Task: estimate the HSE06@PBE result for wurtzite-derived MoN4Zn3.
Answer: calculated energy band gap 3.60 eV

Task: estimate the HSE06@PBE result for a (010)-oriented AlAs3GaIn surface (space group Cm) (6.2 Å film).
Answer: calculated energy band gap 1.07 eV

Q: What does r2SCAN+D3(BJ) give for a (100)-oriented O3SSc4Se2 surface (space group C2) (8.8 Å film) (remark: doubtful: the cells may differ in a second way, such as a distortion that only some of them made, so their differences needn't come from the stated change)?
A: The VBM depth below vacuum is 6.09 eV.

Task: estimate the PBEsol result for BaCu4O4Sr (space group I-4m2) (remark: doubtful: it includes the strain energy of another functional's geometry).
Answer: ΔH_mix relative to SrCu2O2 (I41/amd) and BaCu2O2 (I41/amd) 8.169 meV atom⁻¹

Q: What does PBEsol give for C3Li2Na (space group Imm2)?
A: The static dielectric constant ε_0 is 7.5.

Task: estimate the PBE result for BCV2 (space group P4/mmm).
Answer: lattice parameter a 2.990 angstrom, lattice constant c 4.211 angstrom, calculated density 5.500 g/cc, ⟨d_NN⟩ 2.106 angstrom and shortest interatomic distance 2.106 angstrom

Q: What does LDA give for Li4O6TiZr (space group C2)?
A: The calculated energy band gap is 2.93 eV.

Task: estimate the PBE+D3(BJ) result for a freestanding sheet of scandium(III) telluride (space group R-3m) (3 layers).
Answer: ⟨d_NN⟩ 2.861 angstrom, thickness d from the bottommost to the topmost atom 26.82 angstrom and average layer spacing d_avg 9.953 angstrom